Crystal & Symmetry & Functional & Volume [Å³/atom] \\
\hline
MgZn$_4$S$_3$Te$_2$ & R3m & r2SCAN meta-GGA & 24 \\
Gd$_3$YSc$_4$O$_{12}$ & Pm & HSE06 hybrid DFT & 12 \\